Simulation summary

hexagonal Hf3 Pd3 Zn2 (space group P6<sub>3</sub>/mcm, No. 193), substitutional nickel impurity at the zinc site (Ni<sub>Zn</sub>), 1 in every 8 substituted by PBEsol -> substitution energy E<sub>sub</sub> 0.60 eV
rhombohedral Sb (space group R-3m), Ta substituting for Sb, 1 in 54 by r2SCAN -> cell length a 4.339 Å, lattice constant c 11.41 Å, average bond length at the dopant site (6 nearest neighbors) 2.876 Å, relative change in mean atomic volume -1.687 %